Calculated properties

trigonal AlB$_2$N$_3$ (P3m1, #156), (11$\bar{2}$0) biaxial strain, ε = +2%; r2SCAN; lowest zone-center optical phonon frequency (negative if imaginary) 247.2 cm^-1; average lattice thermal conductivity at room temperature 72.98 W/m·K; in-plane (⊥ c) lattice thermal conductivity at room temperature 79.54 W/m·K; c-axis phonon thermal conductivity κ$_{ph}$ at room temperature 59.86 W/m·K; isotopically pure lattice thermal conductivity κ$_{pure}$ at room temperature, averaged over x, y and z 76.69 W/m·K